First-principles data

DFT (r2SCAN) predicts that Be on Ga's site next to a vacancy of As in CuAu-I ordered InGaAs2 (space group P-4m2) (In and Ga in alternate (001) planes (the real alloy is mostly random), charge 0, atom: As with 1 Be at 2.21 Å, 1 Ga at 2.46 Å and 2 In at 2.62 Å, 2.2 Å from the defect) (remark: the vacancy's electrons may be shared out unevenly) has a Bader charge of As (ground state) of -1.06 e and a change in the Bader charge of As (from the perfect crystal) of -0.37 e.